Computed values

[DFT (r2SCAN)] hexagonal Co2Fe3Th [P6/mmm, No. 191]: D_calc = 9.52 g/cc, formation energy ΔEcp relative to the most competing phases = 120 meV atom⁻¹, atomization energy per atom = 4.94 eV/atom, D(EF) = 0.69 per eV per atom
[DFT (r2SCAN)] tetragonal Sn3NiY [I4/mmm, No. 139]: D_calc = 7.24 g/cc, atomization energy per atom = 4.15 eV/atom, D(EF) = 0.289 per eV per atom
[r2SCAN+rVV10] monoclinic ZrCr2Te4 [P21/m, No. 11]: D_calc = 6.54 g/cc, formation energy ΔEcp relative to the most competing phases = 11 meV atom⁻¹, atomization energy per atom = 4.03 eV/atom, D(EF) = 0.42 per eV per atom
[DFT (r2SCAN)] rhombohedral Ni3WP12 [R-3, No. 148]: D_calc = 4.87 g/cc, formation energy ΔEcp relative to the most competing phases = 93 meV atom⁻¹, atomization energy per atom = 4.16 eV/atom, D(EF) = 0.32 per eV per atom
[DFT-PBEsol] tetragonal Pt4Co [I4/mmm, No. 139]: D_calc = 19.61 g/cc, D(EF) = 1.23 per eV per atom
[DFT (r2SCAN)] Sc5Ni2Sb [I4/mcm]: D_calc = 4.86 g/cc, formation energy ΔEcp relative to the most competing phases = 15 meV atom⁻¹, atomization energy per atom = 4.57 eV/atom, D(EF) = 0.81 per eV per atom
[r2SCAN+rVV10] InGeTe2 [R-3m]: D_calc = 6.60 g/cc, formation energy ΔEcp relative to the most competing phases = 91 meV atom⁻¹, atomization energy per atom = 3.12 eV/atom, D(EF) = 0.38 per eV per atom
[DFT (r2SCAN)] rhombohedral In4Zn5N6 [R-3m, No. 166]: D_calc = 6.05 g/cc, formation energy ΔEcp relative to the most competing phases = 43 meV atom⁻¹, atomization energy per atom = 3.07 eV/atom
[DFT (r2SCAN)] cubic PaCsO3 [Pm-3m, No. 221]: D_calc = 7.87 g/cc, formation energy ΔEcp relative to the most competing phases = 5 meV atom⁻¹, atomization energy per atom = 6.41 eV/atom
[DFT (r2SCAN)] rhombohedral Zn3CuMg2 [R-3m, No. 166]: D_calc = 5.56 g/cc, formation energy ΔEcp relative to the most competing phases = -11 meV atom⁻¹, atomization energy per atom = 2.15 eV/atom, D(EF) = 0.22 per eV per atom
[DFT (r2SCAN)] Li2Sr2IF5 [P4/nmm]: D_calc = 4.13 g/cc, formation energy ΔEcp relative to the most competing phases = 51 meV atom⁻¹, atomization energy per atom = 4.67 eV/atom
[DFT-PBEsol] rhombohedral In3Pd4Ge [R3, No. 146]: D_calc = 10.33 g/cc, formation energy ΔEcp relative to the most competing phases = 13 meV atom⁻¹, D(EF) = 0.21 per eV per atom
[DFT (r2SCAN)] YIrS3 [Cmcm]: D_calc = 6.95 g/cc, formation energy ΔEcp relative to the most competing phases = 54 meV atom⁻¹, atomization energy per atom = 5.41 eV/atom
[DFT (r2SCAN)] Ho3Sc2Ga3O12 [Ia-3d]: D_calc = 6.82 g/cc, formation energy ΔEcp relative to the most competing phases = -18 meV atom⁻¹
[r2SCAN+rVV10] monoclinic Al2InAs3 [Cc, No. 9]: D_calc = 4.48 g/cc, formation energy ΔEcp relative to the most competing phases = 3 meV atom⁻¹, atomization energy per atom = 3.74 eV/atom
[DFT (r2SCAN)] hexagonal OsRu [P-6m2, No. 187]: D_calc = 17.59 g/cc, formation energy ΔEcp relative to the most competing phases = 3 meV atom⁻¹, atomization energy per atom = 7.22 eV/atom, D(EF) = 0.67 per eV per atom
[DFT (r2SCAN)] orthorhombic Ti2HfBa3N6 [Cmce, No. 64]: D_calc = 5.75 g/cc, formation energy ΔEcp relative to the most competing phases = 73 meV atom⁻¹, atomization energy per atom = 5.68 eV/atom
[DFT (r2SCAN)] orthorhombic TaAgO3 [Pnn2, No. 34]: D_calc = 8.12 g/cc, formation energy ΔEcp relative to the most competing phases = 93 meV atom⁻¹, atomization energy per atom = 5.98 eV/atom [measured: TaAgO3 (perovskite type): density = 9.244 g/cm³ (X-ray cell volume)]
[DFT (r2SCAN)] hexagonal Y5Si3C [P63/mcm, No. 193]: D_calc = 4.49 g/cc, formation energy ΔEcp relative to the most competing phases = 48 meV atom⁻¹, atomization energy per atom = 5.41 eV/atom, D(EF) = 0.70 per eV per atom
[optB86b-vdW] rhombohedral Nb2AlLiSe4Cl3 [R3, No. 146]: D_calc = 4.06 g/cc, formation energy ΔEcp relative to the most competing phases = 31 meV atom⁻¹, D(EF) = 0.27 per eV per atom
[r2SCAN+U+rVV10] monoclinic FeN2O6 [C2/c, No. 15]: D_calc = 2.90 g/cc, formation energy ΔEcp relative to the most competing phases = 53 meV atom⁻¹
[DFT (r2SCAN)] rhombohedral Hf2BN [R-3m, No. 166]: D_calc = 12.79 g/cc, formation energy ΔEcp relative to the most competing phases = 38 meV atom⁻¹, atomization energy per atom = 7.29 eV/atom, D(EF) = 0.24 per eV per atom
[r2SCAN+rVV10] Tl2CaTe2 [R-3m]: D_calc = 6.83 g/cc, atomization energy per atom = 3.31 eV/atom
[r2SCAN+rVV10] tetragonal Sn4SrS5 [I4/m, No. 87]: D_calc = 4.81 g/cc, formation energy ΔEcp relative to the most competing phases = 90 meV atom⁻¹, atomization energy per atom = 3.95 eV/atom